{"compound": "ordered Al0.25In0.75Sb", "space_group": "P-43m", "method": "PBE", "formation enthalpy [eV/atom]": -0.14}
{"compound": "Ni1 Ru1 Si4", "space_group": "P4/mmm", "method": "SevenNet-l3i5 (machine-learned potential)", "remark": "doubtful: it relaxed to a cell whose proportions differ from the given one's by over 8%", "formation enthalpy [eV/atom]": -0.39}
{"compound": "O4 Ti1 V1", "space_group": "Cmmm", "method": "vdW-DF2", "remark": "doubtful: it includes the strain energy of another functional's geometry", "formation enthalpy [eV/atom]": -2.99}
{"compound": "Mo1 Se2 Te2 W1", "space_group": "Pmn2_1", "method": "PET-OMat-S+D3(BJ) (machine-learned potential)", "formation enthalpy [eV/atom]": -0.34}